First-principles data

crystal & symmetry & theory & remark & net moment [μB/atom] \\
\hline
Na2LiSbSe3 & Pna21 & r2SCAN+rVV10 & - & 0.00 \\
tungsten manganese boride (WMn$_2$B$_4$) & Immm & DFT-r2SCAN & - & 0.60 \\
rhenium aluminum silicide (Re$_2$Al$_3$Si) & P4mm & DFT-r2SCAN & - & 0.11 \\
MgNb2O6 & R3 & DFT-r2SCAN & - & 0.00 \\
MgPdAs & Pnma & DFT-r2SCAN & - & 0.00 \\
Rh$_3$Tl$_2$Pb intermetallic & P6/mmm & DFT-PBEsol & - & 0.00 \\
Hg3Po2Cl2 & I213 & r2SCAN+rVV10 & - & 0.00 \\
barium germanide (Ba$_3$Ge$_5$) & Cmcm & DFT-r2SCAN & - & 0.00 \\
PbBrF & P4/nmm & HSE06+D3 & - & 0.00 \\
AlSiP3 & Pnma & DFT-r2SCAN & - & 0.00 \\
KTlSnTe5 & I4/mcm & r2SCAN+rVV10 & - & 0.00 \\
tantalum molybdenum selenide (TaMoSe) & P4/nmm & r2SCAN+rVV10 & - & 0.00 \\
ThAsSe & P4/nmm & r2SCAN+rVV10 & - & 0.00 \\
ordered BSe$_{0.5}$S$_{0.5}$ & R3m & DFT-r2SCAN & - & 0.00 \\
K$_2$VO$_2$(BO$_3$) & Pm & DFT-r2SCAN & - & 0.00 \\
CaRhGeSi & Cmcm & DFT-r2SCAN & - & 0.00 \\
ytterbium zinc silicide (YbZnSi) & P6$_3$/mmc & DFT-r2SCAN & - & 0.00 \\
Sb2Si3O9 & P63/m & r2SCAN+rVV10 & - & 0.00 \\
potassium barium tantalum oxide (K$_2$BaTa$_2$O$_7$) & I4/mmm & DFT-r2SCAN & - & 0.00 \\
ThSnPo & P4/nmm & r2SCAN+rVV10 & - & 0.00 \\
In$_3$AsSe$_3$ & Pmm2 & DFT-r2SCAN & - & 0.00 \\
ScNbSn intermetallic & P6$_3$/mmc & DFT-r2SCAN & - & 0.00 \\
Rb$_2$Au$_3$GeAs & R3m & r2SCAN+rVV10 & - & 0.00 \\
LiGa$_3$ intermetallic & P6$_3$/mmc & DFT-r2SCAN & - & 0.00 \\
vanadium chromium silicide (VCrSi$_4$) & P4/mmm & DFT-r2SCAN & - & 0.00 \\
CsNbOF$_4$ & P4 & r2SCAN+rVV10 & - & 0.00 \\
lithium scandium fluoride (Li$_{12}$ScF$_{15}$) & C2/m & DFT-r2SCAN & - & 0.00 \\
lithium calcium manganese fluoride (Li$_2$CaMnF$_6$) & R3 & r2SCAN+U & the magnetic order is undecided & 0.50 \\
thallium samarium oxide (TlSmO$_2$) & R$\bar{3}$m & DFT-r2SCAN & 4f moments left out & 0.00 \\
alpha-BaZn$_2$P$_2$ & - & r2SCAN+rVV10 & - & 0.00 \\
MgB2O4 & P21/c & DFT-r2SCAN & - & 0.00 \\
hafnium nitride (Hf$_4$N$_3$) & R$\bar{3}$m & DFT-r2SCAN & - & 0.00 \\